Calculated properties

formula, space group, method, Co–Co nearest-neighbor distance [Å], Co–Ga nearest-neighbor distance [Å], Ca–Ga nearest-neighbor distance [Å]
orthorhombic Ga6Co6Ca, "Immm, orthorhombic", r²SCAN, 2.47, 2.50, 2.91